First-principles data

orthorhombic KKrTeF7 (Cmcm, No. 63) by r2SCAN meta-GGA => volume 20.4 Å³/atom
tetragonal CaEuAlO4 (I4mm, No. 107) by r2SCAN meta-GGA => volume 11.5 Å³/atom
Ru3As4Te2 (P21/c) by r2SCAN meta-GGA => volume 18.9 Å³/atom
CuGa2I7 (P1) by r2SCAN+rVV10 => volume 37.0 Å³/atom